Computed values

| Crystal | Symmetry | Method | Remark | Magnetic moment [μB per atom] |
|---|---|---|---|---|
| monoclinic AlCeBO5 | P21/c | r²SCAN | - | 0.00 |
| orthorhombic GaCuBaP2 | Pmc21 | r²SCAN | - | 0.00 |
| Ba3InN3 | P4/nmm | r²SCAN | - | 0.00 |
| Be4AlO4N | R-3m | r2SCANh | - | 0.00 |
| orthorhombic Be15Si2P10 | Imm2 | r²SCAN | - | 0.00 |
| rhombohedral RhCaF6 | R-3 | HSE06 | the magnetic order is undecided | 0.12 |
| ZrReB4 | Cmmm | r²SCAN | - | 0.00 |
| triclinic V2Ti6MgLi3N12 | P-1 | r²SCAN | - | 0.00 |
| MnCu4Ga | P-3m1 | r²SCAN | - | 0.00 |
| monoclinic SnIn2NiO6 | P21/c | r2SCAN+U | - | 0.00 |
| monoclinic Nd2K3Sb3 | C2/m | r2SCAN+rVV10 | 4f moments left out | 0.00 |
| orthorhombic WCu3Y4O12 | P21212 | r2SCAN+U | the magnetic order is undecided | 0.05 |
| Ni3Fe2CrO7F | Imma | r2SCAN+U | - | 0.00 |
| BaNiAlSi2 | P4/nmm | r²SCAN | - | 0.00 |
| Ag3Sn6As | P2/m | r²SCAN | - | 0.00 |
| tetragonal Al8Mn4Y | I4/mmm | r²SCAN | - | 0.00 |
| Fe2Se3 | Cmc21 | r²SCAN | - | 0.00 |
| Ta2NbO8 | Cmm2 | r²SCAN | the magnetic order is undecided | 0.09 |
| orthorhombic IrFe7Nb8Sb8 | Imm2 | r²SCAN | the magnetic order is undecided | 0.04 |
| CrHfO5 | P-1 | r2SCAN+rVV10 | - | 0.00 |
| hexagonal Sn5Si | P63/mcm | r²SCAN | - | 0.00 |
| tetragonal TaCs9As8I6 | P4 | r2SCAN+rVV10 | - | 0.00 |
| trigonal C13Bi24 | P-3 | r2SCAN+rVV10 | - | 0.00 |
| AgGeSiTe4 | Pbcm | r2SCAN+rVV10 | - | 0.00 |